First-principles data

According to HSE06 on r2SCAN geometries, a Zn atom (bonded to 3 O; to 4 O without the defect; 2.37 Å from the defect) at an O vacancy holding one H (charge +1; as H on metal; the missing O was bonded to 1 In, 1 Ga and 1 Zn; nearest metals Ga at 1.8 Å, In at 2.1 Å, Zn at 2.4 Å, In at 3.2 Å and Zn at 3.3 Å) in amorphous In-Ga-Zn oxide (In:Ga:Zn = 4:2:3) (remark: such values missed their lab check; a learned potential made the glass) has a quadrupole coupling C_Q of ⁶⁷Zn of 53.4 MHz.
According to r2SCAN+rVV10, the reaction F(g) → F(surface) on initially bare NiSi(010), in the setting Pnma, whose b is the shortest axis, after adsorbing 10.6 F per nm² (1.13 nm² cell) (remark: not checked against measurements; a rebuilt layer, which a real surface needn't reach; the starting surface has a lower form) has a mean reaction energy (from zero up to this coverage) of -5.13 eV.
At the r2SCAN level, Si segregated at the fcc Rh Σ5 (310)[001] symmetric tilt GB (solute concentration per unit boundary area: 1.09 nm⁻²) (remark: this method missed its lab check) shows a segregation energy from its most stable site in bulk Rh (negative if bound) (most stable site) of -0.68 eV.
According to rev-vdW-DF2//r2SCAN+rVV10, the reaction Ru(EtCp)2 → C14H17Ru* + H* (by C-H scission; Ru(EtCp)2 = bis(ethylcyclopentadienyl)ruthenium) at a full inhibitor layer of ethanol (bound by EtOH → C2H5O* + ½ H2; 4.7 per nm²) on bare (111) face of copper (1.48 nm² surface unit cell) (remark: not checked against measurements; the inhibitors move aside, over an unknown barrier) has a reaction energy (from the separated reactants to the adsorbed products) of 0.60 eV.
At the rev-vdW-DF2 level, a single titanium solute atom on a substitutional site 4.6 Å below the (110) surface of niobium shows a height of Ti above the clean surface's top atoms of -4.57 Å, a displacement of Ti from the lattice site of 0.01 Å, a distance from Ti to the nearest Nb of 2.85 Å, a Bader charge of Ti of 0.81 e and a largest displacement of a host atom of 0.05 Å.
According to CCSD(T)//ωB97X-D3(BJ), the gas-phase dissociative ionization e⁻ + AlMe(OtBu) → AlMe + OtBu⁺ (rearranged) + 2 e⁻ (remark: not checked against measurements) has a thermochemical threshold energy at 0 K of 9.39 eV.
According to r2SCAN, the C11b-MoSi2(110)/S (7.1 nm⁻²)/C11b-MoSi2(110) stack (from bottom to top, no twist between close-packed directions) (remark: this method missed its lab check; an idealized interface) has a work of separation (at the weakest cut) of 0.41 J/m².
According to r2SCAN, a metal with a share of the trapped electrons at an O vacancy (charge 0) in InGaZnO4 with an amorphous structure (remark: such values missed their lab check; a learned potential made the glass; some sites may ionize in a larger cell; some sites include a lasting rearrangement of the glass) has a size of the quadrupole coupling C_Q of ⁷¹Ga (mean over the 7 sites where it's bonded to 4 O) of 20.0 MHz.
According to r2SCAN+rVV10, an inhibitor layer of acetic acid (bound by AcOH → C2H3O* + O* + ½ H2) on bare (110) face of molybdenum (1.54 nm² surface unit cell) (remark: this method missed its lab check on layers' densities and losses; the first product reacted further) has a reaction energy per added molecule (from 0 to 0.7 per nm²) of -3.98 eV, a reaction energy per added molecule (from 0.7 to 1.3 per nm²) of -4.00 eV, a reaction energy per added molecule (from 1.3 to 2 per nm²) of -3.92 eV, a reaction energy per added molecule (from 2 to 2.6 per nm²) of -3.42 eV, a reaction energy per added molecule (from 2.6 to 3.3 per nm²) of -3.02 eV and a reaction energy per added molecule (from 3.3 to 3.9 per nm²) of -2.75 eV.
At the DD-r2SCAN + one-dimensional multiphonon theory with HSE06 coupling level, vanadium at the silicon position in β-Si3N4 (overall spin moment 1 μB when the defect charge is 0, 2 μB when it is -1) (remark: other routes probably dominate; depends on where the coupling is taken; such values missed their lab check badly, and real capture can be far faster) shows a direct multiphonon capture cross-section at 300 K (hole capture at charge -1) of 1e-22 cm².
According to rev-vdW-DF2//r2SCAN+rVV10, the removal of one surface atom as H2O(g) on hydroxylated α-Al2O3(0001), with 15.3 bridging OH per nm², after adsorbing 2.9 HCl per nm² (1.37 nm² cell) (remark: not checked against measurements; an upper bound) has a removal energy (at the easiest site found, with any ligands taken from the surface) of 1.28 eV.
According to B2GP-PLYP-D3(BJ)//ωB97X-D3(BJ), the MoCl⁻ + Cl dissociation channel of electron attachment to an isolated MoCl2 molecule (remark: not checked against measurements; a ground state's spin is unsure) has a thermochemical threshold energy at 0 K of 2.88 eV.
At the rev-vdW-DF2 with HSE06 band edges level, rhodium at the zirconium position (Rh_Zr) in ferroelectric orthorhombic ZrO2 (chemical potentials referenced to the elemental phases) (remark: not checked against measurements) shows a formation energy with Fermi level in mid gap of 9.04 eV and a most stable charge with Fermi level in mid gap of -1 e.
At the r2SCAN level, an O atom (bonded to 2 In and 1 Ga; 3.93 Å from the defect) at an O vacancy holding two H (charge +2; as one H on metal and a hydroxyl; the missing O was bonded to 1 In and 2 Ga; nearest metals Ga at 1.8 Å, In at 2.1 Å, Ga at 2.2 Å, In at 3.3 Å and Ga at 3.6 Å) in amorphous ternary oxide containing indium and gallium in a mole ratio of 1 to 2 (remark: not checked against measurements; a learned potential made the glass; the structure isn't a minimum in HSE06; without the cell's charged background, about 0.2 eV higher per unit of positive charge; with the core hole its sign may differ) shows an initial-state O 1s binding-energy shift (relative to its element's mean in the defect-free film) of 0.10 eV and an initial-state O 1s binding-energy shift (relative to the same atom without the defect) of 0.12 eV.
According to r2SCAN on r2SCAN+rVV10 geometries, the reaction Si-CH3 + HCl → Si-Cl + CH4 of one molecule with one Si-CH3 bond in hydrogenated amorphous silicon carbon nitride (SiCN:H) with 39 at.% H (model composition Si36N22C28H54) (for the bond with the lowest-energy transition state found) (remark: barely checked against measurements; the glass is a bond-switching model; probably about 0.2 eV too low, to judge by coupled cluster on molecules; a higher saddle may lie on the way) has an activation barrier (from the molecule's lowest state beside the bond) of 0.86 eV.
According to optB88-vdW//rev-vdW-DF2, the net process consuming one RuF5(g) and 5/6 (CH3)3CNH2(g) and producing 5/6 CH3CCH(g), 5/6 HCN(g) and 5 HF(g) per atom of solid Ru deposited (remark: this method missed its lab check, putting depositions too far uphill) has an electronic reaction energy of 0.37 eV, a reaction free energy with each gas at 1 bar (200 °C) of -3.20 eV, a reaction free energy with each gas at 1 bar (300 °C) of -3.88 eV and a reaction free energy with each gas at 1 bar (400 °C) of -4.55 eV.